CdHgSe$_2$ [P4/mmm] was studied in GGA-PBEsol, where its density of states N(E) averaged over approximately E$_F$ ± 0.2 eV equals 0.335 states/eV per atom and its ⟨v$_F$⟩ equals 6.215 10⁵ m/s.
Within WC, Pt$_4$Ag [R$\bar{3}$m] is found to have a density of states N(E) averaged over approximately E$_F$ ± 0.2 eV of 1.354 states/eV per atom.
tantalum(IV) sulfide [R$\bar{3}$m] (-2.4% biaxial strain in (0001), no Poisson relaxation) was studied in rVV10, where its density of states N(E) averaged over approximately E$_F$ ± 0.2 eV equals 0.476 states/eV per atom, its ⟨v$_F$⟩ equals 5.420 10⁵ m/s, its ΔE vs. the undeformed cell equals 14.34 meV per atom and its average in-plane normal stress (+ tensile, − compressive) equals -4.979 GPa.
VWGe$_4$ [C2/m] was studied in HISS, where its density of states N(E) averaged over approximately E$_F$ ± 0.2 eV equals 0.272 states/eV per atom.
alpha-tin was studied in LDA, where its density of states N(E) averaged over approximately E$_F$ ± 0.2 eV equals 0.088 states/eV per atom.
Hf2Ta3Rh [R-3m] was studied in HSE, where its density of states N(E) averaged over approximately E$_F$ ± 0.2 eV equals 0.263 states/eV per atom.
Within HSE, Au$_5$AgSi [P4/mmm] (remark: doubtful) is found to have a density of states N(E) averaged over approximately E$_F$ ± 0.2 eV of 0.315 states/eV per atom.
MgTaSb [P4/nmm] was studied in MS-B86bl, where its density of states N(E) averaged over approximately E$_F$ ± 0.2 eV equals 0.729 states/eV per atom.